{"formula": "Li2LuInO4", "sg": "I-4m2", "xc": "GGA-PBEsol", "mean electron mass [m_e]": 0.37}
{"formula": "TaNbO₅", "sg": "Pm", "case": "[001] axis strained by +3%, remaining dimensions unchanged", "xc": "GGA-PBE", "remark": "doubtful", "mean electron mass [m_e]": 0.55}
{"formula": "Sr₂ZrSnO₆", "sg": "P4/mmm", "xc": "DFT-LDA", "mean electron mass [m_e]": 0.37}
{"formula": "Ge5Si7", "sg": "Cm", "case": "+0.5% biaxial strain in the (001) plane", "xc": "GFN1-xTB (tight binding)", "remark": "doubtful: the gap is so narrow that the bands may be inverted", "mean electron mass [m_e]": 0.29}
{"formula": "Li2TaNbO6", "sg": "R-3", "case": "-1% biaxial strain in the (0001) plane", "xc": "GGA-PBE", "mean electron mass [m_e]": 0.61}
{"formula": "HfSnO₄", "sg": "P2₁/m", "xc": "GGA-PBEsol", "mean electron mass [m_e]": 0.40}
{"formula": "Pb₂TiSnO₆", "sg": "I4mm", "case": "+1% biaxial strain parallel to (001)", "xc": "revPBE", "mean electron mass [m_e]": 0.85}
{"formula": "In₃AlGa₂P₆", "sg": "P31m", "case": "+2% biaxial strain parallel to (0001)", "xc": "PBE+D4", "mean electron mass [m_e]": 0.14}
{"formula": "θ-Al2O3", "sg": "C2/m", "case": "-0.8% biaxial strain in the (001) plane", "xc": "SCAN", "mean electron mass [m_e]": 0.39}
{"formula": "BaSrTi2O6", "sg": "Amm2", "case": "-1% biaxial strain in the (010) plane", "xc": "GGA-PBEsol", "mean electron mass [m_e]": 0.60}
{"formula": "YScInN₃", "sg": "Cm", "case": "under +3% shear between [001] and [010]", "xc": "mBJ", "mean electron mass [m_e]": 0.47}
{"formula": "ordered ScGa₀.₅Al₀.₅O₃", "sg": "P-6m2", "xc": "r²SCAN", "mean electron mass [m_e]": 0.58}